Calculated properties

Calculations on adsorbed CH2 on the Si-terminated (10-12) surface of NbSi2 at a preadsorbed Si coverage of 11.7 atoms nm⁻² (surface cell area 1.53 nm²) with rev-vdW-DF2 (remark: the layer has a lower arrangement that the search missed) yield a shortest bond from adsorbate C to surface Si of 1.90 Å and a C-H bond length within the adsorbate of 1.10 Å. With rev-vdW-DF2, we obtain for CH3C on the Ni/Si-terminated NiSi(010) surface (b < a < c setting) a shortest bond from adsorbate C to surface Si of 1.86 Å, a shortest bond from adsorbate C to surface Ni of 2.15 Å, a C-C bond length within the adsorbate of 1.52 Å and a C-H bond length within the adsorbate of 1.10 Å. Calculations on Co/Si-terminated CoSi2(110) with adsorbed SiH3CH2CHCH2 with rev-vdW-DF2 yield a shortest bond from adsorbate C to surface Si of 1.92 Å, a longest C-C bond length within the adsorbate of 1.54 Å, a C-Si bond length within the adsorbate of 1.89 Å and a longest Si-H bond length within the adsorbate of 1.50 Å.